orthorhombic SrO₄Cl₂ (Ccce), freestanding sheet, number of layers: 2 by vdW-DF3-opt2 -> electron effective mass 0.72 electron masses
monoclinic Cd₄HgTe₅ (Cm) by PBEsol -> lowest optical phonon at the zone centre (negative if imaginary) 24.45 cm⁻¹
monoclinic YSc₅InN₇ (Cm), neutral Li interstitial, 28-atom supercell, referenced to the pure elements by LDA (remark: doubtful: it includes the strain energy of another functional's geometry) -> formation energy 1.62 eV
SrCaCr2O8 (I-4m2), (100) surface, 11.1 Å film by PBEsol+U -> ionization energy 7.10 eV
cubic ZrTiMoIr (F-43m), neutral Mo-on-Ir antisite, 32-atom host supercell by r2SCAN -> mean outward shift of the defect site's first shell of neighbours 0.021 Å, largest shift of a host atom 0.025 Å
hexagonal Ni₂SnTe₂ (P6₃/mmc), freestanding sheet, 1-layer by r²SCAN+D3(BJ) -> cleavage energy 0.63 J/m²
tetragonal AgCu₄ (110) (I4/mmm), 5.6 Å thick film by GAM -> work function 4.32 eV
monoclinic Sr₄Ni₄Sn₂Si₅Ge (Cm) by LDA (remark: doubtful: it includes the strain energy of another functional's geometry) -> energy of mixing from Sr2Ni2SnSi3 and Sr2Ni2SnGe3 in the Cm structure -3.909 meV/atom
rhombohedral Mg₂Cd₃S₅ (R3m), Cu atom occupying a Mg lattice site (site 1 of 2), 1/8 substitution by r²SCAN+D4 -> net spin moment of the cell 1 μB, largest spin moment on one atom 0.455 μB
rhombohedral Y₈Si₃Te₃Se (R-3m), neutral Se-on-Si antisite, 30-atom supercell, referenced to the pure elements by PET-OMat-S (machine-learned potential) -> formation energy -2.07 eV
RbNaMgO2 (C2/c), (001) surface, 4.6 Å film by r²SCAN+D3(BJ) -> surface energy 0.90 J/m²
trigonal Ga₆N₂P₃As (P3m1), neutral N vacancy (site 1 of 2), 36-atom host supercell by TM (remark: doubtful) -> net spin moment of the cell 0.375 μB, largest spin moment on one atom 0.035 μB
rhombohedral Pd₄GaAl₃ (R3), neutral Al-on-Ga antisite, 32-atom supercell, referenced to the pure elements by vdW-DF3-opt2 (remark: doubtful: it includes the strain energy of another functional's geometry) -> formation energy -0.55 eV
Ca2MnBr6, neutral Br vacancy (next to 3 Ca) in a sheet, 27-atom cell by r2SCAN (remark: doubtful) -> ionization energy 3.24 eV
Mo2Ru3Ni (P-6m2) by PBEsol -> formation energy 0.10 eV per atom
orthorhombic KTl₂Br₃ (010) (Immm), 16.4 Å thick film by LDA -> electron affinity 2.88 eV